r2SCAN on r2SCAN+rVV10 geometries gives an N atom (in C2H8NOSn; bonded to H, 2 C and Sn; donating an H bond to O) of the adsorbed product of the step (O)2Sn(NMe2)2* + H2O → (O)2Sn(NMe2)(OH)* + HNMe2 (earlier: Sn(NMe2)4 binds at O-H and loses NMe2 as HNMe2, then the grafted group loses NMe2 as HNMe2 to another O-H) on hydroxylated rutile SnO2(110) slab, 4.7 terminal OH and 4.7 μ-OH per nm² (coverage 0.78 per nm²) (remark: one NMe2 had taken a further hydrogen beforehand, which the equation doesn't show; the product may have lower forms) a ground-state partial charge on N from Bader analysis of -1.21 e, a final-state partial charge on N from Bader analysis, including the charge of the core hole of -1.22 e and a number of electrons gained by the adsorbate on core-hole formation from Bader analysis, which overestimates the charge transfer of 0.24.

transition-state theory with Eckart tunneling on ωB97M-V//ωB97X-D3(BJ) (ωB97X-V for some structures) predicts that the exchange reaction MoI4(g) + SiH2Cl2(g) → MoHI3(g) + SiHCl2I(g) (remark: not checked against measurements) has a decadic logarithm of the reaction rate constant in cm³ per molecule per second at 100 °C in the high-pressure limit of -27.1, a decadic logarithm of the reaction rate constant in cm³ per molecule per second at 200 °C in the high-pressure limit of -24.5, a decadic logarithm of the reaction rate constant in cm³ per molecule per second at 300 °C in the high-pressure limit of -22.8 and a decadic logarithm of the reaction rate constant in cm³ per molecule per second at 400 °C in the high-pressure limit of -21.6.

harmonic transition-state theory on r2SCAN+rVV10//rev-vdW-DF2 gives the reaction AlH(iPr-amd)* → AlH* + iPr-amd* on Al-terminated NiAl(100) (iPr-amd: N,N'-diisopropylacetamidinate) (remark: the same calculation in rev-vdW-DF2 missed its lab check on barriers; the barrier may be too low, as DFT didn't follow the whole path) a log10 of the rate constant of the forward reaction in s⁻¹ at 200 °C of 3.9, a log10 of the rate constant of the forward reaction in s⁻¹ at 300 °C of 5.7, a log10 of the rate constant of the forward reaction in s⁻¹ at 400 °C of 7.0 and a log10 of the backward rate constant in site⁻¹ s⁻¹ at 300 °C and unit coverages of 1.4.

binary-encounter-Bethe (BEB) theory on G0W0 levels//ωB97X-D3(BJ) predicts that gaseous B(OEt)2 (name: diethoxoboron) (remark: not checked against measurements) has a Maxwell-averaged electron ionisation rate coefficient ⟨σv⟩ at Te = 2 eV of 3.6e-16 m³/s, a Maxwell-averaged electron ionisation rate coefficient ⟨σv⟩ at Te = 3 eV of 2.8e-15 m³/s, a Maxwell-averaged electron ionisation rate coefficient ⟨σv⟩ at Te = 5 eV of 1.9e-14 m³/s and a Maxwell-averaged electron ionisation rate coefficient ⟨σv⟩ at Te = 10 eV of 1.1e-13 m³/s.